We ran HISS on a near-interface Si dangling bond with three Si back-bonds at HfO2/Si(001) (0.7 Å into the Si from interface 2, the lower (001) face of Si against HfO2, total charge -1, reaction: Si-H + H in a bond of the channel → bare Si + H2) (remark: one path at one site in one model; the atom ends bonded to another, not bare; only one step of a longer route, starting from an intermediate; the products have a lower arrangement; the same calculation in HSE06 missed its lab check) and found that its energy of the final state relative to the neutral dangling bond alone, H2 in the gas and an electron at the conduction edge of Si is -0.79 eV.